First-principles data

Compound & Case & Functional & Remark & Vertical ionization potential [eV] & IE_ad [eV] & E(neutral) − E(anion) with both at the neutral equilibrium geometry [eV] & Adiabatic electron affinity [eV] & Vertical detachment energy of the anion [eV] \\
\hline
gaseous Pt(acac) & name: (acetylacetonato)platinum & r2SCAN-D4//ωB97X-D3(BJ) & not checked against measurements & 7.21 & 6.82 & 1.15 & 1.33 & 1.81 \\